First-principles data

HSE06 gives a Ca-on-Ga substitution paired with a Mg-on-Ga substitution in wurtzite GaN (P63mc, No. 186) (charge -1, spin 1/2, about Cs symmetry, nucleus: Ga with 4 N at 1.93 to 1.94 Å, 1.93 Å from the atom with the most spin, mean of 2 alike) a quadrupole coupling eQVzz/h of ⁶⁹Ga of 12.2 MHz, a field-gradient asymmetry η of 0.71, a net spin on the atom (in its Voronoi cell) of -0.007 electrons, a net s spin on the atom (in its PAW sphere) of -0.006 electrons, a net p spin on the atom (in its PAW sphere) of -0.013 electrons and a net d spin on the atom (in its PAW sphere) of 0.009 electrons.
PBEsol on HSE06 geometries predicts that In on Ga's site next to a vacancy of Ga in β-Ga2O3 (C2/m) (charge -2, spin 1/2, on the Ga site with 4 O at a mean 1.84 Å and the Ga site with 6 O at a mean 2.00 Å, about Cs symmetry, nucleus: Ga with 4 O at 1.83 to 1.87 Å, 3.23 Å from the atom with the most spin, mean of 2 alike) has a quadrupole coupling eQVzz/h of ⁶⁹Ga of 15.0 MHz and a net spin on the atom (in its Voronoi cell) of -0.001 electrons.